Calculated properties

Task: estimate the r²SCAN result for La5MgAg4 in P4/mmm, #123.
Answer: computed band gap 0.00 eV